{"compound": "amorphous indium gallium zinc oxide with an atomic ratio of In:Ga:Zn = 1:4:1", "system": "Ga atom (bonded to 4 O; 3.45 Å from the defect) at interstitial H (charge -1; as a hydroxyl; nearest metals Zn at 2.7 Å, In at 2.7 Å, In at 3.1 Å, Zn at 3.2 Å and Ga at 3.3 Å)", "method": "LAK on r2SCAN geometries", "remark": "such values missed their lab check; a learned potential made the glass; metals trap two of the electrons, and in HSE06 such forms are almost never as stable as charge +1", "quadrupole interaction constant C_Q of the ⁷¹Ga nucleus [MHz]": -13.8}
{"compound": "Si(100)-(2×1)-H (one per dimer atom) with 6.8 F per nm² in place of H", "system": "one impact of a neutral 25 eV Ar atom, incident along the normal, aimed at a point 0.1 Å from the highest Si atom, on a line that passes 0.59 Å from F 1.5 Å above the top and 0.10 Å from Si at the top, slab at 0 K, at the moment of the greatest force on the projectile", "method": "PBEsol on r2SCAN geometries", "remark": "not checked against measurements; one trajectory, not a mean", "potential energy U, with U = 0 for the slab at rest and the projectile infinitely far away [eV]": 8.11}
{"compound": "tetragonal BaTiO3", "space_group": "P4mm", "system": "Pt on Ba's site, with the pure elements as reservoirs", "method": "rev-vdW-DF2 with HSE06 band edges", "remark": "the perfect host is probably unstable at 0 K; not checked against measurements", "E_form (E_F at midgap) [eV]": 7.86, "lowest-formation-energy charge state at midgap [e]": 0.00}
{"compound": "Pca2_1 HfO₂:(Al,Y) with 3.12% Al and 3.12% Y on the cation sublattice and 1.56% charge-compensating V_O on the O sublattice", "system": "stress-free, one quasi-random Hf30AlYO63 cell, single domain, axis 1 the long one and 3 along the polarization as counted from fluorite", "method": "r2SCAN+rVV10", "remark": "not checked against measurements", "elastic stiffness C11 [GPa]": 360, "elastic stiffness C22 [GPa]": 399, "elastic stiffness C33 [GPa]": 398, "elastic stiffness C23 [GPa]": 131, "elastic stiffness C13 [GPa]": 106, "elastic stiffness C12 [GPa]": 141}
{"compound": "C_O near the a-HfO₂/a-InGaZnO₄ interface", "system": "1.0 Å into the amorphous InGaZnO4 from interface 2", "method": "HISS", "remark": "one site in one model; a metastable level in HSE06; the glass itself may hold the carrier; includes a wider rearrangement of the stack; the same calculation in HSE06 missed its lab check", "thermodynamic charge-state transition energy (+5/+4) measured from the valence band top of amorphous InGaZnO₄ [eV]": 2.85, "thermodynamic charge-state transition energy (+3/+2) measured from the valence band top of amorphous InGaZnO₄ [eV]": 3.41, "thermodynamic charge-state transition energy (+2/+1) measured from the valence band top of amorphous InGaZnO₄ [eV]": 3.49}
{"compound": "cyclo[C(CH₂CH₃)CH₂CH₂CH₂CH](ads) on RuAl(110), Al/Ru-terminated", "method": "r2SCAN+rVV10//rev-vdW-DF2", "remark": "the same calculation in rev-vdW-DF2 missed its lab check; the slab's lower magnetic state isn't used", "surface binding energy of the adsorbate, E_b (negative if bound) [eV]": -1.60, "formation energy (reference species: CH₄(g), H₂(g)) [eV]": 5.05}
{"compound": "ZnF₂(110) with a single extra ZnF₂ formula unit", "system": "ligand transfer F* + SiCl2(CH3)2 → Cl* + SiFCl(CH3)2, which hands Cl to the added Zn atom (originally bonded to 5 F), 1.65 nm² cell", "method": "r2SCAN+rVV10", "remark": "the product has a lower form", "zero-point vibrational energy correction to the overall reaction energy, separated reactants to separated products [eV]": 0.00}
{"compound": "an O vacancy in amorphous In-La oxide (In:La = 5:1)", "method": "HSE06 (relaxed in HSE06)", "remark": "a learned potential made the glass; not checked against measurements; the RPA puts such levels lower in energy; some of its traps are shallow in r2SCAN, and may ionise in a larger cell; at some sites another trap is over 1 eV lower", "spread (1σ) of the +2/0 defect transition level over sites, once any downhill hop has occurred in each charge state [eV]": 0.47, "σ_sites of the +2/0 transition level, both charges at a single site [eV]": 0.49}
{"compound": "gaseous NH", "system": "name: imidogen", "method": "binary-encounter-Bethe (BEB) theory on G0W0 levels//ωB97X-D3(BJ)", "remark": "this method missed its lab check", "maximum total electron ionization cross section σ_max [Å²]": 2.15}
{"compound": "carborundum", "space_group": "F-43m", "system": "interstitial N at the core of the 90° Shockley partial dislocation with Si core atoms, Burgers vector 1/6⟨112⟩, line along ⟨110⟩, glide plane (111), core structure: glide set, with the double-period reconstruction, one defect per 12.3 Å of line", "method": "dielectric-dependent r2SCAN hybrid on r2SCAN geometries", "remark": "the same calculation in r2SCAN missed its lab check in Si; the core shifts or is rebuilt, so it depends on the defects' spacing", "defect–dislocation interaction energy at defect charge q = +1, with attraction counted as positive [eV]": 4.18}
{"compound": "amorphous oxide of In and Ga in the atomic ratio 1:2", "system": "O atom (bonded to 1 In and 3 Ga; 2.91 Å from the defect) at an O vacancy holding one H (charge +1; as H on metal; the missing O was bonded to 3 In and 1 Ga; nearest metals Ga at 1.9 Å, In at 2.1 Å, In at 2.3 Å, In at 2.7 Å and In at 3.6 Å)", "method": "LAK on r2SCAN geometries", "remark": "such values missed their lab check; a learned potential made the glass; the sign means little, as η is near 1", "C_Q(¹⁷O) [MHz]": -3.97}
{"compound": "the transition state for diffusion of O into the Al-terminated NiAl(100) surface", "system": "1.5 O atoms/nm², between its most stable site up to 2.15 Å deep and that 2.15 to 4.3 Å deep", "method": "rev-vdW-DF2", "height of O relative to the top atomic plane of the clean surface [Å]": -2.93, "distance between O and the closest Al atom [Å]": 1.74, "distance between O and the closest Ni atom [Å]": 2.00, "Bader net atomic charge Q(O) [e]": -1.52}
{"compound": "an interstitial O2 molecule in amorphous Ga-Zn oxide (Ga:Zn = 1:1)", "system": "at a site beside a void where it rests at charge 0 as a triplet O2 molecule, with O bonded to Zn at 2.36 Å, and O bonded to no metal", "method": "r2SCAN", "remark": "a learned potential made the glass; not checked against measurements, and a related check on crystals missed; one site in one model", "correlation energy U [eV]": 0.22}
{"compound": "Cu₂Al₃", "space_group": "P-3m1", "system": "random distribution of copper vacancies, 6.0 per 100 lattice sites, or 15% of the Cu sites", "method": "PBEsol", "minimum Cu–Cu nearest-neighbor distance [Å]": 2.60, "shortest Cu–Al distance [Å]": 2.41, "minimum Al–Al nearest-neighbor distance [Å]": 2.59}
{"compound": "hydroxyl-terminated α-Al₂O₃(0001) (15.3 μ-OH/nm²)", "system": "band of the O-H stretch of weakly hydrogen-bonded OH bonded to two Al (the higher in wavenumber of 2 such; one mode per cell) at the reacting site before the step O-SiMe3* + ZnEt2 → O-ZnEt* + SiMe3Et (earlier: SiMe3(NMe2) binds at O-H and loses NMe2 as HNMe2), 1.4 nm² cell", "method": "rev-vdW-DF2", "remark": "such values missed their lab check in r2SCAN+rVV10", "vibrational frequency in the harmonic approximation [cm-1]": 3753}
{"compound": "reaction SiH₄* → SiH₃* + H* on Ni-terminated δ-Ni₂Si(100) (axes b < a < c) precovered with 2.9 PF₃ per nm²", "system": "1.05 nm² cell", "method": "r2SCAN+rVV10//rev-vdW-DF2", "remark": "the same calculation in rev-vdW-DF2 missed its lab check on clean surfaces' barriers; the layer rearranges into a higher form than its reference, and a lower one may exist", "reverse activation energy relative to the separately adsorbed products [eV]": 0.30}
{"compound": "cobalt monosilicide", "space_group": "P2₁3", "system": "isolated [110] wire in vacuum, 1.35 nm in diameter,, 84 atoms per repeat, as Co42Si42", "method": "r2SCAN", "remark": "magnetic here, unlike the bulk, perhaps spuriously", "mean relative bond-length change Δd/d_0 on relaxing the ideal bulk-truncated structure [%]": -0.4, "maximum internuclear distance across the wire [Å]": 12.9}
{"compound": "adsorbate-free monoclinic HfO₂(-111)", "system": "one impact of a neutral 25 eV Br atom, incident along the normal, aimed at a point 0.1 Å from the highest Hf atom, on a line that passes 1.69 Å from O at the top and 0.10 Å from Hf 0.9 Å below the top, slab at 0 K", "method": "r2SCAN molecular dynamics", "remark": "the total energy wasn't well conserved; one trajectory, not a mean", "peak recoil kinetic energy of any single O atom in the slab [eV]": 3.67, "peak recoil kinetic energy of any single Hf atom in the slab [eV]": 16.93}
{"compound": "c-diindium trioxide", "system": "defect pair of a Mg substitutional on In and a Ti substitutional on In (Mg_In–Ti_In), in its lowest form at each charge", "method": "DD-r2SCAN", "remark": "not checked against measurements", "lowest principal elastic dipole moment at charge 0 (positive sign: defect expands the lattice) [eV]": -14.7, "middle principal value of the elastic dipole tensor P_ij at q = 0 (positive = expands the crystal) [eV]": -13.8, "highest principal component of the elastic dipole tensor, P_max (charge state 0, positive for expansion of the host) [eV]": -12.7}
{"compound": "α-cristobalite SiO2(101) with 4.9 single silanols per nm²", "system": "reaction O-Al(OMe)2* + H2O → O-Al(OH)(OMe)* + MeOH (co-reactant's ligand exchange; following O-H* + Al(OMe)3 → O-Al(OMe)2* + MeOH; the grafted Al is bonded to one O and one OH of the surface), 1.63 nm² cell", "method": "HSE06-D3(BJ)//r2SCAN+rVV10 with a CCSD(T) cluster correction", "remark": "not checked against measurements", "adsorption energy E_ads of the reactant (negative = exothermic) [eV]": -0.90, "energy of the separated products relative to the separated reactants [eV]": 1.14, "net energy change for adsorption plus surface reaction, starting from separated reactants and excluding product desorption [eV]": -0.69, "desorption energy of the gas-phase product [eV]": 1.82}
{"compound": "reaction Mo(CH2CHCH2)Cp(CO)2* → Mo(CH2CHCH2)(CO)2* + (Cp)* on Mo(110) precovered with 4.6 O per nm²", "system": "1.75 nm² cell", "method": "RPBE//rev-vdW-DF2", "remark": "the barrier may be too high, as the path starts above the reactants' lowest state; DFT didn't follow the whole path", "reaction barrier measured from the adsorbed reactant [eV]": 2.48}
{"compound": "GaN(10-10) passivated with one NH₂ group on every outermost Ga and one H atom on every outermost N", "system": "band of the free N-H stretch of hydrogen-bonded NH2 bonded to Ga (one mode per cell) at the reacting site after the step N-H* + HfCl4 → N-HfCl3* + HCl, 1.0 nm² cell", "method": "PBEsol", "remark": "not checked against measurements; the product may have lower forms", "integrated IR absorption intensity per cell, polarised along the surface normal [km/mol]": 0.0}
{"compound": "nickel monosilicide", "space_group": "Pnma", "system": "random distribution of Al on the Si sublattice, 6.2 per 100 lattice sites, or 12% of the Si sites", "method": "PBEsol", "density ρ [g/cc]": 6.02, "(V − V_perfect)/V_perfect at equal number of lattice sites (uncertainty ≥ 0.5 pp) [%]": 1.0}
{"compound": "interstitial Si in amorphous Ir₄₅Ta₅₅", "system": "relaxed from the largest voids, mean over sites", "method": "r2SCAN", "remark": "a learned potential made the glass", "electrons lost by Si at the lowest-barrier hop's transition state (Bader analysis) [e]": 0.19, "atoms-in-molecules (AIM) volume of Si at the saddle of the easiest diffusion jump [Å^3]": 12.6, "magnetic moment of Si at the easiest hop's saddle [μB]": 0, "d_min(Si–X), X = any atom, at the lowest-energy-barrier saddle point [Å]": 2.31}